Calculated properties

compound, symmetry, system, theory, remark, result
Hf2CSn, "R-3m, no. 166", "neutral Hf vacancy, simulation box of 28 atoms", hybrid DFT (HSE06), -, density of states within about 0.4 eV of the Fermi energy 0.269 states/eV per atom
Mg-Mn-Rh-Pt compound MgMnRhPt, "F-43m, no. 216", "(110)-oriented surface, t_film = 8.6 Å", hybrid DFT (HSE06), -, net magnetic moment μ 1.23 μB per atom
V-Ru-Zn compound V3Ru4Zn, "R-3m, no. 166", -, r²SCAN+SOC, -, calculated bandgap energy 0.00 eV
uranium aluminum silicide U3Al2Si3, "I4cm, no. 108", -, DFT-PBEsol, -, a 7.348 Å; lattice constant c 10.90 Å
Ba-Sr-Ca compound Ba9SrCa2, "P4/mmm, no. 123", "neutral Ca antisite on the Ba site (site 1 of 4), simulation box of 24 atoms", DFT-PBEsol, -, density of states within about 0.4 eV of the Fermi energy 1.432 states/eV per atom
W (wolfram), "Im-3m, no. 229", "substitutional Cd, 1 of 32 replaced", hybrid DFT (HSE06), doubtful: it includes the strain energy of another functional's geometry, ΔE_sub 2.53 eV
B2 TiRu, -, "substitutional Si impurity at the Ti site, 1 of 16 replaced", HISS, -, density of states within about 0.4 eV of the Fermi energy 0.099 states/eV per atom
Pb3SeSTe, "C2/c, no. 15", -, PET-OMAD-S (machine-learned potential), -, E_f -0.46 eV/atom
ordered InP0.375As0.625, "P3m1, no. 156", "neutral As vacancy (site 2 of 5), 48-atom supercell, referenced to the pure elements", DFT-PBEsol, doubtful, energy of formation 2.13 eV
Co-Cu compound CoCu7, "P21/m, no. 11", "(010)-oriented surface, t_film = 3.7 Å", HSEsol, -, density of states within about 0.2 eV of the Fermi energy 0.225 states/eV per atom
BaNpP2O8, "C2/c, no. 15", "neutral Ba vacancy, simulation box of 48 atoms", DFT-PBEsol, -, net spin magnetisation per cell 10 μ_B; highest spin magnetic moment among all atomic sites 2.281 μ_B
Ti5C4O, Immm, "(001) surface, 15.2 Å film", PBEsol+DMFT, -, largest screened d-shell local moment in the paramagnetic phase 0.103 μ_B; largest unscreened (instantaneous) d-shell local moment 1.540 μ_B; mass enhancement factor 1.140
GaAl2BP4, "P3m1, no. 156", "substitutional Zn impurity at the B site, 1 of 4 replaced", DFT (r2SCAN), -, a 3.733 Å; lattice constant c 12.41 Å; average distance from the impurity site to the 4 nearest atoms 2.394 Å; change in cell volume per atom 2.578 %
Hf2Si (dihafnium silicide), "I4/mcm, no. 140", "substitutional Al impurity at the Si site, 1 of 8 replaced", hybrid DFT (HSE06), -, ΔE_sub 1.41 eV
MgLa3AlS7, P63, "Sb substituting for S (site 3 of 3), 1 in 14", DFT (r2SCAN), -, a 10.33 Å; lattice constant c 6.199 Å; average distance from the dopant site to its nearest neighbor 2.684 Å; change in cell volume per atom 1.788 %
calcium copper tin oxide CaCu3Sn4O12, "Im-3, no. 204", "neutral Cu vacancy, 40-atom supercell, referenced to the pure elements", DFT-PBEsol, -, energy of formation 2.56 eV
Ca2RuZn3, R-3m, "Zr substituting for Ca, 1 in 8", DFT-PBEsol, -, density of states within about 0.4 eV of the Fermi energy 0.539 states/eV per atom
Ta-Pt-Ni compound TaPt3Ni, "C2/c, no. 15", "(001)-oriented surface, t_film = 8.9 Å", DFT (r2SCAN), -, vacuum work function 5.16 eV
zinc-blende ZnTe, -, "substitutional Nb impurity at the Zn site, 1 of 16 replaced", r²SCAN+D3(BJ), -, net spin magnetisation per cell 3 μ_B; highest spin magnetic moment among all atomic sites 1.961 μ_B
cesium potassium cadmium fluoride Cs2KCdF6, "C2/m, no. 12", -, DFT-PBEsol, -, density of states within about 0.4 eV of the Fermi energy 0.564 states/eV per atom
Sr3Pd, Cmcm, -, r²SCAN+SOC, -, density of states within about 0.4 eV of the Fermi energy 0.688 states/eV per atom
Cu-Sn compound Cu2Sn3, "P63/mmc, no. 194", "(0001)-oriented surface, t_film = 6.3 Å", hybrid DFT (HSE06), -, vacuum work function 4.05 eV
lanthanum chromium iridium phosphide La2CrIr3P4, "P-4m2, no. 115", "neutral La vacancy, simulation box of 30 atoms", hybrid DFT (HSE06), not the ground state; doubtful, net spin magnetisation per cell 8.262 μ_B
ordered Ga0.5Al0.5P, "P3m1, no. 156", "neutral Al vacancy (site 3 of 4), 48-atom supercell, referenced to the pure elements", MACE-MPA-0 (machine-learned potential), -, energy of formation 3.98 eV